| Crystal | Space group | Case | Theory | Result | experiment |
|---|---|---|---|---|---|
| RhCo | Imma | - | MACE-MPA-0 (machine-learned potential) | shear modulus (Hill average) 119.0 GPa; Young's modulus (Hill average) 302.8 GPa; highest zone-centre vibration of the computed cell 244.4 cm⁻¹; energy relative to the R-3m order -4.582 meV/atom; Poisson's ratio (Hill average) 0.273; longitudinal speed of sound in a polycrystal 6.052 km/s | - |
| orthorhombic Cu6InBi | Pmm2 | - | PET-MAD-S 1.6 (machine-learned potential) | shear modulus (Hill average) 31.64 GPa; Young's modulus (Hill average) 85.60 GPa | - |
| hexagonal Sc2CuSiN4 | P-6m2 | - | SevenNet-l3i5 (machine-learned potential) | shear modulus (Hill average) 21.35 GPa; Young's modulus (Hill average) 61.10 GPa; elastic constant C11 156.7 GPa; elastic constant C12 142.4 GPa; elastic constant C13 129.8 GPa; elastic constant C33 212.3 GPa | - |
| CuAu-ordered GaP0.5As0.5 | P-4m2 | - | PBE+D3(BJ) | shear modulus (Hill average) 47.43 GPa; Young's modulus (Hill average) 117.9 GPa; elastic constant C11 148.6 GPa; elastic constant C12 25.89 GPa; elastic constant C13 54.53 GPa | - |
| rhombohedral Sn2C5Si | R3m | - | PET-OMAD-S (machine-learned potential) | shear modulus (Hill average) 44.83 GPa; Young's modulus (Hill average) 122.2 GPa; elastic constant C11 206.9 GPa; elastic constant C12 153.4 GPa; elastic constant C13 69.19 GPa; elastic constant C33 350.4 GPa | - |
| cubic TiNbRh4 | F-43m | - | MACE-MPA-0 (machine-learned potential) | shear modulus (Hill average) 78.53 GPa; Young's modulus (Hill average) 209.8 GPa; elastic constant C11 284.6 GPa; elastic constant C12 177.0 GPa; elastic constant C44 101.2 GPa | - |
| trigonal Rb2PtSi2 | P-3m1 | - | GGA-PBE | shear modulus (Hill average) 8.25 GPa; Young's modulus (Hill average) 21.88 GPa; elastic constant C11 17.48 GPa; elastic constant C12 11.04 GPa; elastic constant C13 1.65 GPa; elastic constant C33 192.8 GPa | - |
| orthorhombic ordered InP0.25Sb0.75 | Pmm2 | - | r²SCAN | shear modulus (Hill average) 24.73 GPa; Young's modulus (Hill average) 63.31 GPa; Poisson's ratio (Hill average) 0.280; Vickers hardness (empirical estimate) 3.733 GPa; longitudinal speed of sound in a polycrystal 3.857 km/s; transverse speed of sound in a polycrystal 2.132 km/s | - |
| rock-salt SnS | Fm-3m | - | GGA-PBE | shear modulus (Hill average) 31.50 GPa; Young's modulus (Hill average) 79.36 GPa; elastic constant C11 133.0 GPa; elastic constant C12 16.04 GPa; elastic constant C44 20.27 GPa; Poisson's ratio (Hill average) 0.260 | SnS (Pnma): shear modulus 14.5 GPa (ultrasonic pulse echo), Young's modulus 39.6 GPa (ultrasonic pulse echo), Poisson's ratio 0.37 (ultrasonic pulse echo) |
| tetragonal Pb2ZrSnO6 | P4/mmm | - | MACE-MPA-0 (machine-learned potential) | shear modulus (Hill average) 74.33 GPa; Young's modulus (Hill average) 192.1 GPa; elastic constant C11 252.8 GPa; elastic constant C12 121.9 GPa; elastic constant C13 92.82 GPa; elastic constant C33 267.5 GPa | - |
| trigonal SnSi5 | P3m1 | - | PET-MAD-S 1.6 (machine-learned potential) | shear modulus (Hill average) 44.39 GPa; Young's modulus (Hill average) 111.4 GPa; elastic constant C11 138.5 GPa; elastic constant C12 46.06 GPa; elastic constant C13 38.22 GPa; elastic constant C33 160.4 GPa | - |
| BaHgO2 | R-3m | - | GGA-PBE | shear modulus (Hill average) 8.37 GPa; Young's modulus (Hill average) 23.78 GPa; elastic constant C11 61.89 GPa; elastic constant C12 31.44 GPa; elastic constant C13 40.31 GPa | - |
| trigonal Al2NP | P3m1 | - | GGA-PBE | shear modulus (Hill average) 58.05 GPa; Young's modulus (Hill average) 148.3 GPa; elastic constant C11 182.5 GPa; elastic constant C12 72.89 GPa; elastic constant C13 62.12 GPa; elastic constant C33 245.9 GPa | - |
| CsCl-type thallium bromide | Pm-3m | - | GGA-PBEsol | shear modulus (Hill average) 11.18 GPa; Young's modulus (Hill average) 29.53 GPa; elastic constant C11 43.89 GPa; elastic constant C12 19.28 GPa; elastic constant C44 10.48 GPa | shear modulus 8.8 GPa, Young's modulus 23 GPa, C11 37.8 GPa (cubic, single crystal, 293 K), C12 14.8 GPa (cubic, single crystal, 298 K), C44 7.57 GPa (cubic, single crystal, 298 K) |
| NaCl-type boron arsenide | - | - | MACE-MPA-0 (machine-learned potential) | shear modulus (Hill average) 81.63 GPa; Young's modulus (Hill average) 206.6 GPa; elastic constant C11 283.2 GPa; elastic constant C12 78.26 GPa; elastic constant C44 70.08 GPa; Poisson's ratio (Hill average) 0.265 | BAs (cubic, F-43m): Young's modulus 388 GPa (single crystal), Poisson's ratio 0.22; BAs (zincblende, F-43m): shear modulus 128 GPa (single crystal, averaged) |
| trigonal SrAlSiH | P3m1 | in the SrAlGeH lattice | PET-OMAD-S (machine-learned potential) | shear modulus (Hill average) 38.59 GPa; Young's modulus (Hill average) 91.47 GPa; elastic constant C11 129.5 GPa; elastic constant C12 37.13 GPa; elastic constant C13 21.74 GPa; elastic constant C33 56.27 GPa | - |